monoclinic HfO2 (P21/c), Sn on Hf's site next to interstitial N, charge +3, C1 symmetry; HSE06 at r2SCAN's lattice (remark: the structure may be metastable in r2SCAN); average distance between the defect N and its 3 neighbouring O atoms in a supercell of 96 lattice sites sampled at a single k-point 1.390 Å
ZrO2:Ge (Pca2₁, Ge on 6.25% of cation sites), film orientation (111), +2% biaxial strain, Zr30Ge2O64 simulation cell, one quasi-random structure; HSE06 on r2SCAN+rVV10 geometries (remark: not checked against measurements; the polar phase is strongly distorted); calculated band gap (counting any defect levels) 5.5 eV
non-crystalline In-Ga oxide of metal composition In:Ga = 1:1, O atom (bonded to 3 In and 1 Ga; 2.65 Å from the defect) at an O vacancy holding one H (charge -1; as H on metal; the missing O was bonded to 3 In and 1 Ga; nearest metals Ga at 1.7 Å, In at 1.8 Å, In at 2.5 Å, Ga at 3.6 Å and Ga at 3.7 Å); LAK on r2SCAN geometries (remark: such values missed their lab check; a learned potential made the glass; metals trap two of the electrons, and in HSE06 such forms are almost never as stable as charge +1); ¹⁷O NMR quadrupolar coupling parameter C_Q -1.83 MHz
reaction CH3C(CH2)CHC(CH3)CH2O* + O* → CH3C(CH)CHC(CH3)CH2O* + OH* on the Ru(10-11) surface; optB88-vdW//rev-vdW-DF2 (remark: the same calculation in rev-vdW-DF2 missed its lab check); activation barrier from reactants adsorbed at infinite separation 1.30 eV
acac adsorbed on Al-terminated θ-CuAl2(001) precovered with 10.9 O per nm², 1.83 nm² cell, acac: acetylacetonate; rev-vdW-DF2 (remark: the surface itself rearranges; the layer rearranges into a higher form than its reference, and a lower one may exist; an adsorbed state may be short-lived; the layer has a lower arrangement that the search missed); total net Bader charge summed over the adsorbate atoms -2.48 e; ΔΦ (after minus before adsorption) -0.45 eV; highest harmonic vibrational frequency of the adsorbate 3044 cm-1
non-crystalline In-Ga oxide of metal composition In:Ga = 3:1, O atom (neighbours In at 2.00 Å (which has 5 O), In at 2.03 Å (5 O), In at 2.24 Å (6 O), In at 2.62 Å (6 O); 2.72 Å from the defect) at an O vacancy holding one H (charge +1; as H on metal; the missing O was bonded to 3 In; nearest metals In at 2.0 Å, In at 2.1 Å, In at 2.2 Å, In at 3.7 Å and In at 3.7 Å); r²SCAN (remark: not checked against measurements; a learned potential made the glass; without the cell's charged background, about 0.2 eV higher per unit of positive charge; with the core hole its sign may differ); O 1s XPS binding energy shift (initial-state approximation) referenced to the mean of all O sites in the defect-free film -0.13 eV; initial-state O 1s core-level binding energy shift relative to the same atom in the defect-free structure 0.40 eV
α-cristobalite SiO2(101) with 4.9 Q³ silanols/nm², O atom (in C6H19BHfN3O2; bonded to B and Hf; accepting an H bond from O) of the adsorbed product of the step B-O-H* + Hf(NMe2)4 → B-O-Hf(NMe2)3* + HNMe2 (earlier: BCl3 binds at O-H and loses Cl as HCl, then H2O replaces the grafted group's Cl with OH, releasing HCl (twice)), θ = 0.61 nm⁻²; r2SCAN ΔSCF on r2SCAN+rVV10 geometries (remark: its lab check passed, but had no case like this; the product may have lower forms); oxygen 1s ionisation energy referred to the adsorbate-free surface's vacuum level after calibration against a single measured line 536.83 eV; ΔE_B(O 1s) relative to the substrate line -1.15 eV; initial-state component of the O 1s binding energy shift with respect to the substrate line -0.65 eV; final-state contribution to the O 1s core-level shift relative to the substrate peak -0.50 eV
atomic hydrogen bound to Rh(111) in the presence of 1.3 preadsorbed acac ligands per nm², 1.57 nm² cell, acac: acetylacetonate; r2SCAN+rVV10//rev-vdW-DF2 (remark: the same calculation in rev-vdW-DF2 missed its lab check on clean surfaces; the slab's lower magnetic state isn't used); ΔE_f (vs. H2(g)) -0.62 eV